Computed values

According to r2SCAN, Pu2ON (space group R-3m) has a formation energy of -2.27 eV/atom. At the r2SCAN level, CaAgCuF6 (space group P-31c) shows a formation energy of -2.42 eV/atom. According to r2SCAN, rhombohedral Ag16InSr2 (space group R3m) has a formation energy of -0.12 eV/atom. According to r2SCAN+rVV10, monoclinic BiCu2Se3 (space group C2/m) has a formation energy of -0.19 eV/atom. At the r2SCAN level, orthorhombic BaGa2Rh2 (space group Fddd) shows a formation energy of -0.75 eV/atom. According to r2SCAN+rVV10, monoclinic AgCl5KZn (space group C2/c) has a formation energy of -1.33 eV/atom. At the r2SCAN level, monoclinic BaCuF6Hg (space group C2) shows a formation energy of -2.50 eV/atom. According to r2SCAN, monoclinic BBr3C2Gd4 (space group P2_1/m) has a formation energy of -1.25 eV/atom. At the r2SCAN+rVV10 level, cubic Br6Fr2LaNa (space group Fm-3m) shows a formation energy of -2.10 eV/atom. According to r2SCAN, Ti6OS2 (space group C2/m) has a formation energy of -1.41 eV/atom. At the r2SCAN+rVV10 level, monoclinic BaClSb (space group P2_1/m) shows a formation energy of -1.98 eV/atom. According to r2SCAN+rVV10, triclinic C8H11ClOPtS (space group P-1) has a formation energy of -0.16 eV/atom. At the r2SCAN level, hexagonal Ca2Pd6Zn9 (space group P6/mmm) shows a formation energy of -0.47 eV/atom. At the r2SCAN level, cubic CI3LiN2Sr2 (space group Fd-3m) shows a formation energy of -1.43 eV/atom. According to r2SCAN, Hf2ZnAl3 (space group P63/mmc) has a formation energy of -0.48 eV/atom. At the r2SCAN+U level, tetragonal Mg30O32VY (space group P4/mmm) shows a formation energy of -2.97 eV/atom. According to r2SCAN, trigonal O6PtSbSr (space group P312) has a formation energy of -1.59 eV/atom. According to r2SCAN+rVV10, triclinic C15H14BrNO (space group P-1) has a formation energy of -0.06 eV/atom. At the r2SCAN+rVV10 level, trigonal AgCl6NaPu (space group P-31c) shows a formation energy of -1.81 eV/atom. According to r2SCAN+U+rVV10, RbCaCrCl6 (space group P-31c) has a formation energy of -2.04 eV/atom. At the r2SCAN level, tetragonal Ag3Ca4Ga (space group P4/mmm) shows a formation energy of -0.33 eV/atom. At the r2SCAN+U level, orthorhombic AmCu2La3O10Ra2 (space group Amm2) shows a formation energy of -2.85 eV/atom. According to r2SCAN, orthorhombic AlB2CoMn (space group Amm2) has a formation energy of -0.33 eV/atom. According to r2SCAN, orthorhombic Ga3Y2Zn5 (space group Ibam) has a formation energy of -0.49 eV/atom.